Task: estimate the DFT-r2SCAN result for CdZn2BeSeTe3 (Cm, #8).
Answer: enthalpy of formation -0.55 eV atom⁻¹